crystal, space group, theory, HSE06 minimum direct gap deformation potential dE_g^dir/d ln V [eV]
Li3LuO3, Pm-3m, HSE06 under pressure (with r2SCAN's cells and pressures), 0.50